First-principles data

formula; space group; system; expt.; method; remark; result
HfO2/SiO2/strained-Si0.75Ge0.25(001) stack (Si in-plane lattice parameter); -; "Si dangling bond (backed by two Ge and one Si) with added S (charge -1; 0.2 Å into the Si0.75Ge0.25 from the Si0.75Ge0.25/SiO2 interface at the channel's lower face; nearest its centre are S at 1.1 Å, Si at 1.1 Å and Si at 2.5 Å) in a stack"; -; PBEsol on HSE06 geometries; "atoms' shifts narrowly missed their lab check; one small model of the interface; the alloy is an ordered stand-in"; "initial-state O 1s binding-energy shift caused by the defect (one atom 4.1 Å from the defect's centre) 0.09 eV; initial-state O 1s binding-energy shift caused by the defect (one atom 4.2 Å from the defect's centre) 0.06 eV; initial-state Si 2p binding-energy shift caused by the defect (one atom 4.3 Å from the defect's centre) -0.03 eV; initial-state Si 2p binding-energy shift caused by the defect (one atom 4.4 Å from the defect's centre) 0.01 eV; initial-state Si 2p binding-energy shift caused by the defect (one atom 4.5 Å from the defect's centre) 0.10 eV; initial-state Si 2p binding-energy shift caused by the defect (one atom 4.7 Å from the defect's centre) 0.00 eV"
amorphous Ga2O3 (a-Ga2O3); -; "O atom (bonded to 3 Ga; 3.24 Å from the defect) at an O vacancy holding two H (charge +2; as one H on metal and a hydroxyl; the missing O was bonded to 3 Ga; nearest metals Ga at 1.7 Å, Ga at 2.1 Å, Ga at 2.9 Å, Ga at 3.3 Å and Ga at 3.4 Å)"; -; HSE06 on r2SCAN geometries; "such values missed their lab check; a learned potential made the glass"; quadrupole coupling C_Q of ¹⁷O 5.71 MHz
insertion SiH(CH3)3(g) + SiCl2(g) → CH3Si(CH3)2SiHCl2(g); -; -; -; ωB97M-V//ωB97X-D3(BJ); -; "reaction enthalpy at 298 K -131.9 kJ/mol; Gibbs energy of reaction at 100 °C and 1 bar -71.6 kJ/mol; Gibbs energy of reaction at 200 °C and 1 bar -54.6 kJ/mol; Gibbs energy of reaction at 300 °C and 1 bar -37.6 kJ/mol; Gibbs energy of reaction at 400 °C and 1 bar -20.7 kJ/mol"
a layer of atomic F on the Si/Ti-terminated TiSi(210) surface; -; axes b < c < a, 10.3 F atoms/nm²; -; r2SCAN+rVV10 on rescaled rev-vdW-DF2 geometries; "the same calculation in rev-vdW-DF2 missed its lab check on pure metals; metastable, as a structure with a displaced host atom lies lower"; mean adsorption energy per F atom (F taken from gaseous HF minus ½ H2, negative if exothermic) -1.18 eV
molybdenum monocarbide; #187; (0001) surface, WC structure type, stepped 16.9 Å slab, surface cell 5.82 Å × 5.82 Å, γ = 60°; MoC (phase not stated): work function = 3.8 eV; DFT (r2SCAN); -; work function 5.36 eV
a-In-Zn-O (cation ratio In:Zn = 1:5); -; "O atom (bonded to 4 Zn; 3.63 Å from the defect) at an O vacancy (charge 0; the missing O was bonded to 4 Zn; nearest metals Zn at 1.7 Å, Zn at 1.8 Å, Zn at 1.9 Å, Zn at 2.1 Å and Zn at 3.2 Å)"; -; HSE06 on r2SCAN geometries; "such values missed their lab check; a learned potential made the glass; it may ionize in a larger cell; the sign means little, as η is near 1"; quadrupole coupling C_Q of ¹⁷O -2.74 MHz
excess boron atom in a-WN; -; average over structural realizations, tunnelling omitted; -; RPBE + harmonic transition-state theory on rescaled r2SCAN geometries and vibrations; "not checked against measurements; a most stable site has a host atom moved to another place, and a lower one may have been missed; one hop may have a higher saddle; an unconverged hop may be higher; for H in metallic glasses such barriers are mostly above the measured ones; a learned potential made the glass; may be off by several orders of magnitude"; "log10 of the diffusivity in m²/s (25 °C) -56.9; log10 of the diffusivity in m²/s (100 °C) -46.8; log10 of the diffusivity in m²/s (400 °C) -28.8"
gallium aluminum antimonide GaAlSb2; #115; Ni_Ga center, ordered alloy; -; hybrid DFT (HSE06); "spin-orbit coupling matters here, and is left out; may be too deep; less sure for a partly filled d or f shell; a charge may not be stable; this method missed its lab check"; "transition level above valence band (-1/-2) 0.89 eV; transition level below conduction band (-1/-2) 0.20 eV"
H-decorated O vacancy near the interface of amorphous SiO2 on amorphous InGaZnO4; -; distance from interface 2 into the amorphous InGaZnO4: 3.1 Å; -; hybrid DFT (HSE06); "one site in one model; a lower structure may be missing; the passivant doesn't stay bonded at the defect; an unsure charge correction; its depth differs with its charge; not checked against measurements"; "binding energy (positive if bound) relative to interstitial H 6.0 Å into the amorphous InGaZnO4 (Fermi level at the VBM of amorphous InGaZnO4) -0.32 eV; binding energy (positive if bound) relative to interstitial H 6.0 Å into the amorphous InGaZnO4 (Fermi level at mid-gap of amorphous InGaZnO4) -0.32 eV"
Ru(0001), with a full layer of H in fcc hollows; -; "C atom (bonded to 3 H and N; one of 2 alike) of intact adsorbed SiH3(NMe2), coverage 0.99 per nm²"; -; r2SCAN on r2SCAN+rVV10 geometries; -; "Bader charge of C (ground state) 0.28 e; Bader charge of C (with the core hole, counting its charge) -0.77 e; adsorbate's gain of Bader electrons with the core hole (which overstates the charge transfer) 0.45"
amorphous Al2O3 surface with OH at an areal density of 7.2 nm⁻²; -; "C atom (bonded to 3 H and C; one of 4 alike) of intact adsorbed Si(OEt)4, adsorption density 0.45 nm⁻²"; -; r2SCAN+rVV10; "one small patch, and a learned potential made the glass; the surface is metastable, as it has a lower form"; "bond length C-H 1.09 Å; bond length C-C 1.51 Å; height above the adsorbate-free surface's top heavy atom 1.8 Å"
a-In-Ga-O (cation ratio In:Ga = 3:1); -; "O atom (bonded to 2 In and 1 Ga; 2.28 Å from the defect) at an O vacancy (charge +2; the missing O was bonded to 3 In and 1 Ga; nearest metals In at 2.0 Å, In at 2.0 Å, Ga at 2.2 Å, In at 2.6 Å and Ga at 3.7 Å)"; -; LAK on r2SCAN geometries; "such values missed their lab check; a learned potential made the glass"; quadrupole coupling C_Q of ¹⁷O 5.82 MHz
amorphous In-Ga-Zn oxide (In:Ga:Zn = 4:2:3); -; "Ga atom (neighbours O at 1.84, 1.86 and 1.90 Å; nearest metal Zn at 3.14 Å; 1.94 Å from the defect) with the most spin in its sphere at an O vacancy holding one H (charge 0; as H on metal; the missing O was bonded to 1 In, 1 Ga and 2 Zn; nearest metals Zn at 1.8 Å, Ga at 1.9 Å, Zn at 2.1 Å, In at 2.6 Å and Zn at 3.3 Å)"; -; DFT (r2SCAN); "not checked against measurements; a learned potential made the glass; it may ionize in a larger cell; this method's Ga and In couplings were 30 to 70% too small in two measured radicals; the isotropic part lacks core polarization; this form is never the stable one in HSE06"; "isotropic ⁶⁹Ga hyperfine coupling 2290 MHz; principal ⁶⁹Ga hyperfine value (smallest in size) 2235 MHz; principal ⁶⁹Ga hyperfine value (middle in size) 2236 MHz; principal ⁶⁹Ga hyperfine value (largest in size) 2400 MHz"
3C-silicon carbide; -; vanadium atom occupying a C lattice site, +1 charge state with 2 unpaired electrons, V displaced to an interstitial-like position next to a vacancy; -; DFT (r2SCAN); -; "distance from V to C (the 2 nearest C among the neighbors of V and of its starting site) 2.15 Å; stretching force constant between V and C (the 2 nearest C among the neighbors of V and of its starting site) 6.2 eV/Å²; distance from V to C (the 3rd nearest C among the neighbors of V and of its starting site) 2.18 Å; stretching force constant between V and C (the 3rd nearest C among the neighbors of V and of its starting site) 6.0 eV/Å²; distance from V to Si (the nearest Si among the neighbors of V and of its starting site) 2.22 Å; stretching force constant between V and Si (the nearest Si among the neighbors of V and of its starting site) 14.0 eV/Å²"
polar orthorhombic (Pca21) HfO2 with Ti on 6.25% of the cation sites; -; (001) film at 0% biaxial strain, one quasi-random Hf30Ti2O64 cell, uniform polarization reversal through the tetragonal structure; -; r2SCAN+rVV10; -; "volume per cation site (at the transition state) 32.94 Å³; calculated band gap (at the transition state) 3.68 eV"
α-quartz silicon dioxide; -; V_O–Ge_Si, net spin moment: 1 μB for charge +1, 0 μB for charge 0, metastable defect configuration for charge 0; -; DD-r2SCAN; "one charge is never the lowest (negative U); such values missed their lab check"; "vertical emission energy if radiative (electron capture at charge +1) 3.61 eV; vertical photoionization energy (electron release from charge 0) 6.78 eV; vertical emission energy if radiative (hole capture at charge 0) 3.80 eV; vertical photoionization energy (hole release from charge +1) 6.98 eV"